DFT results

MACE-MPA-0 (machine-learned potential) gives Lu2InSn3O6 in C2/m a V/N of 16.6 Å³ per atom.
DFT-r2SCAN gives CdNiSnSe4 in I-4 (remark: not the ground state) a V/N of 26.6 Å³ per atom.
DFT-PBEsol gives Tl2MgSiSe4 in No. 121 (+1% (001) biaxial strain) a V/N of 26.0 Å³ per atom.
DFT-r2SCAN gives Ge3P4 in P-43m a V/N of 20.4 Å³ per atom.
SevenNet-l3i5+D3(BJ) (machine-learned potential) gives TiP2O6F2 in No. 164 (+1.5% (0001) biaxial strain) a V/N of 13.1 Å³ per atom.
DFT-PBEsol gives Ti2FeIr2NiAl2 in P-4m2 a V/N of 13.2 Å³ per atom.
r2SCAN+rVV10 predicts that Rb3KCl4F4 in No. 38 has a V/N of 23.3 Å³ per atom.
DFT-HSE06 predicts that In4As2NP in Cm (+1% uniaxial strain along [001]) has a V/N of 24.1 Å³ per atom.